Simulation summary

Ca2HgBr6 (space group C2/m), neutral Br interstitial, 27-atom cell, from the pure elements
functional: DFT-LDA
remark: doubtful: it includes the strain energy of another functional's geometry
formation enthalpy: 0.34 eV